Simulation summary

- h-BN, nearest-neighbor Al_{B}–N_{B} pair: HSE06 (remark: some electrons of Al_B–N_B(-2) may be the host's own; the host may rearrange around Al_B–N_B(-2)) metastable trap level Et − Ev (-1/-2) 4.62 eV, metastable trap depth Ec − Et (-1/-2) 0.93 eV
- MoP in P-6m2, neutral Mo vacancy, Mo-rich: r2SCAN unrelaxed defect formation energy 2.62 eV, variation of the total magnetic moment 0.0 μ_B
- θ-Al₂O₃ in C2/m, No. 12, (100) face, outermost layer O, subsurface AlO, from the bulk band edges: r2SCAN ionization potential 7.0 eV
- anti-bixbyite N₂Zn₃, (100) face, outermost layer half a layer of Zn, subsurface half a layer of N, half a layer of N, half a layer of N, half a layer of Zn and 2 Zn: r2SCAN half the trace of the surface stress tensor (tensile positive) -0.8 N/m